DFT results

Calculations on scandium nitride (ScN) in No. 194 (+3.38% [0001]/[1$\bar{1}$00] shear strain) with DFT (LDA) yield an avg. NN distance r$_{NN}$ of 2.117 Å, a minimum first-shell distance around N of 2.117 Å and a maximum distance from N to its first-shell neighbors of 2.212 Å.
With DFT-r2SCAN, we obtain for GeSi$_5$N$_8$ in No. 6 (+2% strain along [010], no Poisson relaxation) an avg. NN distance r$_{NN}$ of 1.743 Å, a minimum first-shell distance around N of 1.718 Å and a maximum distance from N to its first-shell neighbors of 1.838 Å.
With DFT-PBE, we obtain for AlCu$_2$Pt in No. 65 (at the lattice parameters of NiCu$_2$Al) an avg. NN distance r$_{NN}$ of 2.541 Å and an average distance from the Pt site to its 12 nearest neighbors of 2.592 Å.
With DFT-PBE, we obtain for NiCoCu2In2 in P-6m2 (on the lattice of NiAgCu2In2) an avg. NN distance r$_{NN}$ of 2.654 Å and an average distance from the Co site to its 11 nearest neighbors of 2.826 Å.
Calculations on zinc germanate (Zn$_2$GeO$_4$) in No. 122 (at the lattice parameters of Zn$_2$SiO$_4$) with DFT-PBEsol yield an avg. NN distance r$_{NN}$ of 1.810 Å and an average distance from the Ge site to its 4 nearest neighbors of 1.759 Å.
Calculations on a sheet of GaSe (on the lattice of GaTe) with DFT-PBE yield an avg. NN distance r$_{NN}$ of 2.545 Å, a vertical distance between the top and bottom atoms of 4.557 Å and an average distance from the Se site to its 3 nearest neighbors of 2.596 Å.
With DFT-r2SCAN, we obtain for W$_2$NbTaC$_2$N$_2$ in No. 25 (+4.5% biaxial strain in (001), no Poisson relaxation) an avg. NN distance r$_{NN}$ of 2.256 Å, a minimum first-shell distance around Ta of 2.227 Å and a maximum distance from Ta to its first-shell neighbors of 2.304 Å.
With DFT-PBEsol, we obtain for MoHfN$_2$ in No. 58 (+1% strain along [010], no Poisson relaxation) an avg. NN distance r$_{NN}$ of 2.226 Å, a minimum first-shell distance around N of 2.224 Å and a maximum distance from N to its first-shell neighbors of 2.237 Å.
Calculations on ZrHfSnPbO$_6$ in No. 216 (at the lattice parameters of PbSnHfTiO$_6$) with DFT-PBEsol yield an avg. NN distance r$_{NN}$ of 2.162 Å and an average distance from the Zr site to its 6 nearest neighbors of 2.010 Å.
With DFT-PBE, we obtain for RuPtNi2Si4 in Pm (uniaxial ε_[100] = +3%, ε_⊥ = 0) an avg. NN distance r$_{NN}$ of 2.374 Å, a minimum first-shell distance around Pt of 2.413 Å and a maximum distance from Pt to its first-shell neighbors of 2.940 Å.
With DFT-PBEsol, we obtain for Ba3ZrPb2O9 in P-3m1 (on the lattice of Ba3ZrSn2O9) an avg. NN distance r$_{NN}$ of 2.225 Å and an average distance from the Pb site to its 6 nearest neighbors of 2.091 Å.
With DFT-r2SCAN, we obtain for Hg$_3$Pb$_3$STe$_5$ in No. 47 (remark: doubtful: the k-mesh, or the interpolation on it, may be too coarse) an avg. NN distance r$_{NN}$ of 3.052 Å, a unit-cell edge length a of 4.442 Å, a b of 6.148 Å and a unit-cell edge length c of 13.35 Å.
With DFT-PBEsol, we obtain for a free-standing 2D crystal of Sb$_2$SeTe$_2$ (under an in-plane biaxial strain of +1.2%) an avg. NN distance r$_{NN}$ of 2.947 Å, a vertical distance between the top and bottom atoms of 7.136 Å, a minimum first-shell distance around Te of 2.983 Å and a maximum distance from Te to its first-shell neighbors of 3.140 Å.
With DFT-PBE, we obtain for TiGeO4 in Cmmm (on the lattice of SiGeO4) an avg. NN distance r$_{NN}$ of 1.836 Å and an average distance from the Ti site to its 6 nearest neighbors of 1.879 Å.
With DFT-PBEsol, we obtain for zinc oxide (ZnO) (+3% strain along [0001], no Poisson relaxation) an avg. NN distance r$_{NN}$ of 1.988 Å, a minimum first-shell distance around Zn of 1.988 Å and a maximum distance from Zn to its first-shell neighbors of 2.000 Å.
With DFT-PBEsol, we obtain for A15 Cr$_3$Ge (-3% strain along [110], no Poisson relaxation) an avg. NN distance r$_{NN}$ of 2.297 Å, a minimum first-shell distance around Ge of 2.470 Å and a maximum distance from Ge to its first-shell neighbors of 2.523 Å.